When a Zn atom (bonded to 5 O; 3.08 Å from the defect) at an O vacancy holding one H (charge +1; as H on metal; the missing O was bonded to 1 In, 1 Ga and 2 Zn; nearest metals Ga at 2.0 Å, Zn at 2.2 Å, Zn at 2.4 Å, In at 3.0 Å and Ga at 3.1 Å) in non-crystalline InGaZnO₄ is calculated with LAK on r2SCAN geometries (remark: such values missed their lab check; a learned potential made the glass; the sign means little, as η is near 1), the zinc-67 quadrupolar coupling C_Q is -14.6 MHz.

When the gas-phase reaction Zr(MeCp)(NH2)3 → Zr(MeCp)(NH2)2 + NH2 is calculated with PBE0-D3(BJ), the R(Zr-N_LG) in the reactant, LG = leaving group is 2.056 Å, the total bond order to the leaving ligand (Wiberg-Mayer analysis) is 1.02, the relaxed force constant of the bond that breaks is 280 N/m, the QTAIM charge of the leaving ligand in the reactant is -0.62 e and the electronic dissociation energy to unrelaxed fragments is 436 kJ mol⁻¹.

When I2 adsorbed on the Si-terminated (101̄1) surface of hexagonal MoSi₂ is calculated with RPBE//rev-vdW-DF2 (remark: the same calculation in rev-vdW-DF2 missed its lab check; some starts fell apart, so it may be short-lived), the E_ads (negative if bound) is -0.34 eV and the formation energy ΔE_f with respect to gaseous HI and H₂ is -0.27 eV.

We ran CCSD(T)//PBE0-D3(BJ) on the gas-phase reaction SbHCl2 → SbCl2 + H and found that its bond dissociation enthalpy at 298 K is 258.8 kJ mol⁻¹.

We ran r2SCAN on HSE06 geometries on the vacancy–F complex (V_Ga–F_O) in monoclinic Ga₂O₃ (charge -1, spin 1/2, on the Ga site with 4 O at a mean 1.84 Å and the O site with 3 Ga at a mean 1.91 Å, about Cs symmetry, nucleus: O with 4 Ga at 1.88 to 2.10 Å, 2.73 Å from the atom with the most spin, mean of 2 alike) (remark: in a test radical the isotropic part was over 25% off the all-electron value) and found that its isotropic hyperfine interaction with the oxygen-17 nucleus is -5.51 MHz and its A_dip(¹⁷O) (A∥ = A_iso + 2A_dip) is -5.80 MHz.

When the reaction TaCp(CO)4* → TaCp(CO)3* + CO* on Si-terminated TaSi2(10-12) is calculated with harmonic transition-state theory on RPBE//rev-vdW-DF2 (remark: the surface itself rearranges; no saddle, and the path may rise further; the reactant is unbound in this method, so this means little), the base-10 logarithm of the forward reaction rate constant in s⁻¹ at 200 °C is 8.5, the base-10 logarithm of the forward reaction rate constant in s⁻¹ at 300 °C is 9.0 and the base-10 logarithm of the forward reaction rate constant in s⁻¹ at 400 °C is 9.4.

When the etch step (*Si)SiF3 + *Ge-F → *Si + *Ge + SiF4(g) (SiF4 leaving, with a neighbour's F; once the site has reacted with 2 F2; Ge in place of one of the site's Si neighbours) on Si(100)-(2×1):F with one F on each dimer atom (1.18 nm² cell) is calculated with HSE06-D3(BJ)//r2SCAN+rVV10 with a ωB97M-V cluster correction (remark: r2SCAN+rVV10 missed its lab check on desorption), the reaction energy to the separated products is 0.23 eV and the desorption energy of the product molecule is 0.37 eV.

When Zr-doped wurtzite GaN with Zr on 6.25% of cation sites and charge-compensating vacancies on 2.08% of cation sites (stress-free, one quasi-random Ga44Zr3N48 cell) is calculated with r2SCAN+rVV10 (remark: not checked against measurements), the ε_⊥^S (static, E ⊥ c) is 10.17 and the ε_zz (static, z ∥ c) at constant strain is 11.58.

We ran DFT-HSE06 on an oxygen divacancy (V_O–V_O) in cubic O₃Y₂ (charge +1, spin 1/2, about C2 symmetry, nucleus: Y with 5 O at 2.21 to 2.29 Å, 4.15 Å from the atom with the most spin, mean of 2 alike) and found that its integrated spin magnetization in the atom's Voronoi volume is 0.079 electrons, its atomic s spin population ρ_s (PAW sphere) is 0.003 electrons, its site-projected net spin of p character (PAW sphere) is 0.019 electrons, its d-orbital spin population in the atom's PAW sphere is 0.017 electrons and its f-orbital spin population in the atom's PAW sphere is 0.002 electrons.

We ran transition-state theory on ωB97M-V//r2SCAN+rVV10 on the reaction O-H* + Hf(NEtMe)4 → O-Hf(NEtMe)3* + HNEtMe (Hf(NEtMe)4 = tetrakis(ethylmethylamido)hafnium) on NH₂/OH/NH-terminated amorphous Si₂N₂O (1.7, 3.4 and 3.4 groups/nm², respectively) (1.18 nm² cell, gas at 10 Pa) (remark: not checked against measurements; an upper limit; its edge-sharing tetrahedra may be unusually reactive; one patch of a glass that a learned potential made; the slab has a lower form) and found that its log10 k_des (k_des in s⁻¹) for the gaseous product at 250 °C is 12.4.

When PF adsorbed on the Co/Si termination of CoSi(100) is calculated with rev-vdW-DF2 (remark: this method missed its lab check), the formation energy w.r.t. HF(g) + PH₃(g) + H₂(g) is -1.08 eV.

When CH₂CHCHC on Ru/Si-terminated RuSi(110) (CsCl prototype) is calculated with rev-vdW-DF2, the shortest C–Si bond length between adsorbate and surface is 1.84 Å, the shortest C–Ru bond length between adsorbate and surface is 2.06 Å, the maximum C-C bond length within the adsorbate is 1.50 Å and the largest C-H bond length inside the adsorbate is 1.10 Å.

When a vacancy of Ba at the 180° domain wall on (100) in tetragonal BaTiO3 (with a and b clamped to SrTiO3, charge -2, defect at (0, 0, 0) of the non-polar parent's cell, one defect per 65 Å² of wall) is calculated with PBEsol on r2SCAN+rVV10 geometries (remark: not checked against measurements; uncorrected for its images' field, which can attract the wall), the defect–wall interaction energy, with attraction counted as positive is 0.014 eV and the absolute energy difference between the two domains is 0.000 eV.

When a Ga atom (bonded to 4 O at 1.82 to 1.94 Å) in amorphous multicomponent oxide with In, Ga and Zn cations in a mole ratio of 1:4:1 (defect-free, quenched sample 2) is calculated with DFT-r2SCAN (remark: such values missed their lab check; a learned potential made the glass), the ⁷¹Ga quadrupolar coupling constant C_Q is 24.0 MHz and the η_Q is 0.42.

When an F atom (bonded to 3 Mo of the surface) of reacted HF (split into F (on Mo) and H (on Mo)) on Mo(110) surface with a 1/2 ML (2×1) oxygen overlayer in threefold sites (coverage 0.89 per nm²) is calculated with PBEsol ΔSCF on r2SCAN+rVV10 geometries (remark: its lab check passed, but had no case like this; other products may be lower), the F 1s BE (vs. E_F, one-point calibration to experiment) is 684.82 eV.

We ran B2GP-PLYP-D3(BJ)//ωB97X-D3(BJ) on the gas-phase dissociation Si2H5(NiPr2) → SiH3SiHN(CH(CH3)2)2 + H (parent molecule: (diisopropylamino)disilane) (remark: not checked against measurements) and found that its energy required to break the bond at T = 0 K is 3.52 eV.

We ran DFT-r2SCAN on a Zr atom occupying a Hf lattice site (Zr_Hf) in monoclinic HfO₂ (space group No. 14) and found that its Q_Bader(Zr), q = 0 is 2.69 e, its Q_Bader(Zr), q = -1 is 2.41 e and its Q_Bader(Zr), q = -2 is 2.23 e.

We ran RPBE on the (404̄1) twin boundary in WC-type MoP (remark: not checked against measurements; the cut leaves faces that lie above the crystal's plain ones) and found that its W_sep is 2.80 J/m2.

We ran r2SCAN+rVV10//rev-vdW-DF2 on the bond-breaking step that turns adsorbed CH₂C into adsorbed CHC plus hydrogen adatom on Ni/Si-terminated NiSi(111) (remark: the same calculation in rev-vdW-DF2 missed its lab check) and found that its energy barrier for the surface reaction from the adsorbed initial state is 1.68 eV.

We ran HSE06-D3(BJ) on r2SCAN+rVV10 geometries on a 4-layer stack of BN in Ab Bc Ab Ba stacking (sites lettered from the bottom, anions in capitals) (remark: not checked against measurements) and found that its out-of-plane potential difference (top minus bottom, in vacuum) is -4.3 mV and its out-of-plane 2D polarisation (positive upwards) is -0.038 pC/m.

When polar ZrO₂ (Pca2_1, No. 29) with 12.5% overall cation-site Y occupancy built up by successively filling adjacent cation layers parallel to the bc plane and 3.12% of the O positions left empty to compensate (stress-free, Zr28Y4O62 cell, uniform polarization reversal with oxygen crossing the cation planes, through Pbcm) is calculated with DFT-r2SCAN (remark: not checked against measurements; the polar phase is strongly distorted; includes an atom's hop to another site), the polarization reversal barrier is 154.7 meV per formula unit, the end-point energy difference of the switching path (final minus initial) at fixed dopant arrangement is 13.2 meV per formula unit and the P_s = ΔP/2 along the c axis is 68.6 μC/cm2.

We ran ωB97M-V//ωB97X-D3(BJ) on the gas-phase dissociative electron attachment e⁻ + OSiMe3 → SiMe3⁻ + O (parent molecule: trimethylsiloxyl radical) (remark: not checked against measurements) and found that its thermodynamic energy threshold E_thr at 0 K is 4.14 eV.

We ran DFT-PBEsol on the band of the O-H stretch of hydrogen-bonded OH bonded to two La (one mode per cell) on hydroxylated hexagonal La₂O₃(0001) with 10.0 × 10¹⁴ OH per cm² (1.2 nm² cell) (remark: such values missed their lab check in r2SCAN+rVV10; one of several forms of this termination) and found that its harm. freq. is 3478 cm-1.

We ran DFT-r2SCAN on the H–N complex (Hᵢ–N_Se) in SeZn (charge 0, C3v symmetry, local vibrational mode: the 3rd highest of 4, 2-fold degenerate) and found that its harmonic frequency shift on replacing the defect's hydrogen with deuterium is -36.1 cm-1, its harmonic H/D frequency ratio with the defect's H replaced by D is 1.075 and its change in harmonic vibrational frequency on ¹⁵N labelling of the ¹⁴N atom of the defect is -14.2 cm-1.

When gaseous AlMe2I (name: iododimethylaluminium) is calculated with binary-encounter-Bethe (BEB) theory on Hartree-Fock orbitals with an ωB97M-V threshold (remark: not checked against measurements), the total ionization cross section at an incident electron energy of 10 eV is 0.141 Å², the total ionization cross section at an incident electron energy of 12 eV is 1.16 Å², the total ionization cross section at an incident electron energy of 15 eV is 3.10 Å², the total ionization cross section at an incident electron energy of 20 eV is 6.78 Å², the total ionization cross section at an incident electron energy of 30 eV is 11.1 Å² and the total ionization cross section at an incident electron energy of 50 eV is 14.0 Å².

We ran r2SCAN+rVV10 on HNEtMe adsorbed on β-Si3N4(0001) with 6.0 NH2 and 6.0 NH per nm² (coverage 0.67 per nm², intact) and found that its Bader charge on the adsorbate (net, positive for electron loss) is -0.01 e and its shift in the local vacuum level above the surface upon adsorption is 0.12 eV.

When m-phase ZrO₂ (P21/c), Si dopant at 3.12% of cation sites, non-charge-compensated O vacancies at 3.12% of O sites (stress-free, one quasi-random Zr31SiO62 cell) is calculated with DFT-PBEsol (remark: not checked against measurements), the shortest cell edge in the pseudocubic setting is 5.127 Å, the intermediate axis length of the pseudocubic unit cell is 5.192 Å and the longest pseudocubic axis is 5.294 Å.

We ran transition-state theory on ωB97M-V//r2SCAN+rVV10 with a CCSD(T) cluster correction on the etch step (*CH2)(*O)2SiF + CH3F(g) → (*O)2SiF2 + *CH2(CH3) (CH3F breaking the Si-C back bond; CH2 in place of one of the site's O neighbours) on α-cristobalite SiO₂(101) with 4.9 Q3 silanols per nm² (1.63 nm² cell) (remark: r2SCAN+rVV10 missed its lab check on barriers) and found that its log10(rate/s⁻¹) per free site, from the gas at 1 Torr and 25 °C is -51.4, its log10(rate/s⁻¹) per free site, from the gas at 1 Torr and 250 °C is -28.4, its log10(rate/s⁻¹) per free site, from the gas at 1 Torr and 600 °C is -15.9, its common logarithm of the elementary-step rate constant in s⁻¹ at 25 °C, referenced to the adsorbed state is -46.5, its common logarithm of the elementary-step rate constant in s⁻¹ at 250 °C, referenced to the adsorbed state is -21.6 and its common logarithm of the elementary-step rate constant in s⁻¹ at 600 °C, referenced to the adsorbed state is -8.3.

When the third transition state in the aqueous cleavage of the Si-H bond of SiH(SiH3)2-H (a cluster model of silicon) by OH⁻ (3 further explicit waters, etchant at 1 mol/L, associative path; at this point: H transfer) is calculated with ωB97M-V/SMD//B3LYP-D4, the IAO net charge q(Si) of the central atom is 0.70 e and the q_IAO(leaving H) is -0.46 e.

We ran r2SCAN+rVV10 on the reaction Co* + 2 Cl* + 2 THF(g) → Co vacancy + CoCl2(THF)2(g) at a top Co atom (originally bonded to 5 Cl) on (101̄4) CoCl₂ (1.49 nm² cell) (remark: not checked against measurements) and found that its total reaction energy per atom removed is 0.74 eV.

We ran HSE06 (relaxed in HSE06) on fluorine interstitial defect in a-In-Zn-O, In/Zn = 1/2 (at a site where it rests at charge -1 as a fluoride ion, with F bonded to Zn at 2.19 Å, In at 2.29 Å, Zn at 2.37 Å, In at 2.50 Å, In at 2.56 Å, Fermi level at the conduction band minimum, against ½F2) (remark: a learned potential made the glass; not checked against measurements; one site in one model) and found that its formation energy of the defect in the -1 charge state is -2.89 eV.

We ran r2SCAN on r2SCAN+rVV10 geometries on a Mo atom (bonded to 6 F, and to Rh of the surface) of intact adsorbed MoF6 on clean (111) surface of rhodium (coverage 1.01 per nm²) and found that its ground-state QTAIM charge of Mo is 2.57 e, its atoms-in-molecules (AIM) charge on Mo with the core vacancy present and its charge counted is 2.14 e and its Bader electrons gained by the adsorbate upon core-hole creation (overestimates the charge transfer) is 1.19.